- rhombohedral Ir3Se8 (R-3): PET-OMAD-S (machine-learned potential) ΔH_f -0.34 eV atom⁻¹
- tetragonal K2Fr2OI2 (I4/mmm): r2SCAN ΔH_f -1.56 eV atom⁻¹
- InAl4Sb5 (Cm): OFR2 ΔH_f -0.21 eV atom⁻¹
- Ba2CdGa2O6 (C2/m): PBEsol ΔH_f -1.97 eV atom⁻¹
- CdTlF6 (R-3): vdW-DF2 (remark: doubtful: it includes the strain energy of another functional's geometry) ΔH_f -1.74 eV atom⁻¹
- monoclinic PtNiTa10 (C2/m): HSE06 ΔH_f -0.14 eV atom⁻¹
- hexagonal Al6Zr2Sc (P6/mmm): optB88-vdW (remark: doubtful: it includes the strain energy of another functional's geometry) ΔH_f -0.47 eV atom⁻¹
- trigonal Cr2PbO6 (P-31m): r2SCAN ΔH_f -1.73 eV atom⁻¹
- tetragonal Ru2LaSiAs (I4mm): HSE06 ΔH_f -1.06 eV atom⁻¹
- trigonal CrAu2O2 (P-3m1): PBEsol ΔH_f -1.03 eV atom⁻¹
- orthorhombic AlIrRuTa (Pmmm): LDA ΔH_f -0.60 eV atom⁻¹
- L12 SnNi3 (Pm-3m): PET-OMat-S (machine-learned potential) ΔH_f -0.18 eV atom⁻¹; vs experiment: SnNi3 (LT, P63/mmc): formation enthalpy = -99.6 kJ/mol (298 K, nominal composition Ni0.74Sn0.26, tin solution calorimetry)
- tetragonal ordered Ga0.2In0.8N (I-4m2): vdW-DF ΔH_f -0.13 eV atom⁻¹
- rhombohedral ordered Mg0.75Zn0.25Te (R-3m): PET-MAD-S 1.6 (machine-learned potential) ΔH_f -0.79 eV atom⁻¹
- orthorhombic ordered Sn0.2Ge0.7Si0.1 (Imm2): BLYP ΔH_f 0.05 eV atom⁻¹
- cubic IrNaRb2O6 (Fm-3m): MS0 ΔH_f -1.10 eV atom⁻¹
- rhombohedral ordered BaTe0.25Se0.75 (R-3m): PBEsol ΔH_f -2.00 eV atom⁻¹
- orthorhombic Ca4SeSF4 (Cmmm): LDA (remark: doubtful: it includes the strain energy of another functional's geometry) ΔH_f -3.33 eV atom⁻¹
- Ti2MoAu (Fm-3m): RPA@r2SCAN ΔH_f -0.24 eV atom⁻¹
- monoclinic Au2AgK3Cl6 (C2/m): PBEsol+D3(BJ) (remark: doubtful: it includes the strain energy of another functional's geometry) ΔH_f -1.07 eV atom⁻¹
- rhombohedral InAgSe2 (R-3m): r2SCAN ΔH_f -0.47 eV atom⁻¹; vs experiment: InAgSe2 (I-42d): formation enthalpy = -241.8 kJ/mol
- cubic Ba2P (Fm-3m): r2SCAN-L ΔH_f -0.96 eV atom⁻¹
- orthorhombic AlZn3Zr2 (Pmm2): r2SCAN ΔH_f -0.44 eV atom⁻¹
- monoclinic NaK3N4Cl2 (Cm): r2SCAN+SOC (remark: doubtful: it includes the strain energy of another functional's geometry) ΔH_f -0.94 eV atom⁻¹
- trigonal GeSi5 (P3m1): LDA ΔH_f 0.01 eV atom⁻¹
- orthorhombic InTl2Mn3Ti6 (Cmmm): PBEsol (remark: doubtful: it relaxed to a cell whose proportions differ from the given one's by over 8%) ΔH_f -0.19 eV atom⁻¹
- orthorhombic ZnCd3S2Te2 (Pmm2): OFR2 ΔH_f -0.58 eV atom⁻¹
- cubic NiSiP (F-43m): LDA ΔH_f -0.27 eV atom⁻¹
- CaNiCuSi2 (I-4m2): MACE-MPA-0 (machine-learned potential) ΔH_f -0.51 eV atom⁻¹
- CsAgC2 (P42/mmc): r2SCAN-L ΔH_f 0.22 eV atom⁻¹
- Rh3Zn2In (P4/mmm): PET-OMat-S (machine-learned potential) ΔH_f -0.40 eV atom⁻¹
- tetragonal AlGa2In2As5 (I-4m2): r2SCAN+rVV10 ΔH_f -0.42 eV atom⁻¹